Computed values

clean Si(001)-2×1, calculated in a cell of four dimers, reaction SiH4(g) → SiH3* + H* (dissociative adsorption) at the two atoms of one dimer (bare Si and bare Si), 1.18 nm² simulation cell
functional: transition-state theory on rev-vdW-DF2//r2SCAN+rVV10
remark: r2SCAN+rVV10 missed its lab check on barriers
log10 of the gas-surface reaction rate in s⁻¹ per free site at a reactant gas pressure of 1 Torr and 400 °C: 2.8
log10 of the gas-surface reaction rate in s⁻¹ per free site at a reactant gas pressure of 1 Torr and 600 °C: 2.9
log10 of the gas-surface reaction rate in s⁻¹ per free site at a reactant gas pressure of 1 Torr and 800 °C: 3.0
log10 of the gas-surface reaction rate in s⁻¹ per free site at a reactant gas pressure of 1 Torr and 1000 °C: 3.1
log10[k(400 °C)/s⁻¹], starting from the adsorbed state: 9.9
log10[k(600 °C)/s⁻¹], starting from the adsorbed state: 10.3